Calculated properties

Cs2ScBr5 [I4mm]
functional: r²SCAN+rVV10
V$_{zz}$(Cs): 2.64 ×10²¹ V/m²
cesium electric field gradient (EFG) asymmetry parameter: 0.27
magnitude of the Cs quadrupole coupling constant: 0.219 MHz
highest pure quadrupole resonance frequency of cesium: 0.047 MHz
V$_{zz}$(Sc): 3.26 ×10²¹ V/m²
scandium electric field gradient (EFG) asymmetry parameter: 0.00

tetragonal MnRhGa$_{2}$ intermetallic [#123]
functional: r²SCAN
plasma frequency: 5.46 eV
root mean square (RMS) electron velocity on the Fermi surface: 6.54 ×10⁵ m/s
ρλ: 11.7 ×10⁻¹⁶ Ω m²
minimum plasma frequency: 4.85 eV
maximum plasma frequency: 6.51 eV
resistivity–mean free path product along the best axis: 8.90 ×10⁻¹⁶ Ω m²